According to DFT-r2SCAN, a neutral Ta-on-Ti antisite in TiTaSi4 [Amm2] (30-atom cell) has an electronic DOS in a window of about ±0.4 eV centered on the Fermi energy of 0.394 states/eV per atom. According to MACE-MPA-0 (machine-learned potential), WGeSi [Ibam] has an E_f of -0.14 eV/atom. According to DFT-PBE, a neutral germanium vacancy defect in Mg4SiGe [P4/mmm] (24-atom cell) has an avg. 1NN radial relaxation around the defect (+ outward, − inward) of -0.046 angstrom and a maximum host-atom displacement of 0.046 angstrom. According to DFT (LDA), Ga3AlP3As [P3m1] has a calculated widest gap in the density of states around E_F of 0.910 eV and a calculated energy gap between occupied and unoccupied states of 0.910 eV. At the AM05 level, NbVB4 [Immm] (remark: doubtful: it includes the strain energy of another functional's geometry) shows a ΔE_mix vs. P6/mmm NbB2 and P6/mmm VB2 of 34.08 meV atom⁻¹. According to r²SCAN+rVV10, a neutral Li interstitial in 2H-WSe2 [P63/mmc] (under +1% of biaxial strain in the (0001) plane, 24-atom cell, Se-rich) (remark: doubtful: it includes the strain energy of another functional's geometry) has an E_form of 0.06 eV. At the optB88-vdW level, a neutral Al vacancy in a sheet of AlN (32-atom cell, N-rich) (remark: doubtful: it includes the strain energy of another functional's geometry) shows an E_form of 7.74 eV. At the DFT (LDA) level, a neutral selenium vacancy defect (site 3 of 4) in Sn3PtSe8 [P-3m1] (36-atom cell) shows a highest spin magnetic moment among all atomic sites of 0.000 Bohr magnetons. At the DFT-PBEsol level, TiTaAl6 (010) [C2/m] (3.8 Å film) shows an electron work function of 4.30 eV. When RhF3 (R-3c) is measured, the formation enthalpy is -143.6 kcal/mol (298 K). According to DFT-PBEsol, RhF3 [R-3c] has an E_f of -1.56 eV/atom. According to DFT-r2SCAN, YSc5N6 (100) [C2/m] (20.6 Å film) (remark: doubtful: it includes the strain energy of another functional's geometry) has an E_surf of 1.52 J m⁻². At the PBEsol+U level, the (100) surface of LiLaTiO4 [P4/nmm] (3.8 Å film) shows a calculated E_g of 3.72 eV. According to DFT-PBE, the (110) surface of La2AuZn [P4/mmm] (8.0 Å film) has a mean distance to the closest neighbouring atom of 3.180 angstrom, a slab thickness between the outermost nuclei of 5.273 angstrom and a closest atom–atom distance of 3.089 angstrom. At the DFT-PBEsol level, the (11-20) surface of TaSi3C4 [P3m1] (4.7 Å film) shows an electron work function of 4.48 eV. At the DFT-PBEsol level, FeCo6 [R-3m] shows a cell volume per atom of 10.5 Å³/atom. According to vdW-DF-cx, the (10-10) surface of ZrTa2C3 [P-3m1] (5.5 Å film) (remark: doubtful: it includes the strain energy of another functional's geometry) has an E_surf of 4.27 J m⁻². According to DFT-r2SCAN, Nb3CN2 (010) [Amm2] (4.6 Å film) has an electron work function of 4.11 eV. According to DFT-PBEsol, Li4MgZnSiGeO8 [Pm] has a D_calc of 3.439 g/cm^3, a mean distance to the closest neighbouring atom of 1.796 angstrom, a length of lattice vector a of 4.968 angstrom, a cell length b of 6.182 angstrom, a cell parameter along the c axis of 5.441 angstrom and a lattice angle β of the conventional cell of 90.11 degrees. At the DFT-HSE06 level, AlIn2GaAs2P2 [Cmm2] shows a calculated E_g of 1.53 eV. At the DFT-PBEsol level, 4H-Ag (0001) [P6_3/mmc] (16.3 Å film) shows a mean distance to the closest neighbouring atom of 2.856 angstrom, a slab thickness between the outermost nuclei of 13.97 angstrom and a closest atom–atom distance of 2.855 angstrom. At the DFT-PBE level, Nb4C4N [Cm] shows a cell volume per atom of 12.2 Å³/atom. At the revPBE+D3(BJ) level, a neutral carbon-on-germanium antisite in Si2CGe [P-4m2] (32-atom cell, from the pure elements) (remark: doubtful: it includes the strain energy of another functional's geometry) shows an E_form of -0.54 eV. According to DFT-PBE, CdZnTe2 (11-20) [R3m] (9.0 Å film) has an E_surf of 0.19 J m⁻². At the SCAN level, a free-standing 2D crystal of MoSSe [P-3m1] (5 layers) (remark: doubtful) shows an ionization potential (IP) of 4.76 eV. According to DFT-PBEsol, substitutional arsenic on the silicon site (site 2 of 2) in SnGe5Si2 [P3m1] (1 in 8) has an electronic DOS in a window of about ±0.4 eV centered on the Fermi energy of 0.147 states/eV per atom. At the DFT-r2SCAN level, perovskite CaRuO3 (100) (11.1 Å film) (remark: doubtful) shows an electron work function of 4.47 eV. At the PBEsol+D3(BJ) level, a free-standing 2D crystal of In2TeSe [R3m] (2 layers) (remark: doubtful) shows an EA of 3.84 eV. According to PBE+D3, a neutral arsenic vacancy defect in Ga2NAs [P-4m2] (32-atom cell) has a calculated energy gap between occupied and unoccupied states of 0.000 eV. According to vdW-DF-cx, substitutional yttrium on the zirconium site (site 3 of 3) in Hf3Zr2Sn [Pmm2] (1 in 8) (remark: doubtful: it includes the strain energy of another functional's geometry) has a ΔE_sub of 0.49 eV. At the DFT-PBEsol level, Hf3NbN4 [C2/m] shows an electronic DOS in a window of about ±0.4 eV centered on the Fermi energy of 0.326 states/eV per atom. According to DFT-PBEsol, KGaF4 (100) [I-4m2] (3.7 Å film) has a slab thickness between the outermost nuclei of 2.364 angstrom. At the DFT-PBE level, Fe4CoNi2 [R-3m] shows a total magnetic moment per atom of 1.97 Bohr magnetons per atom.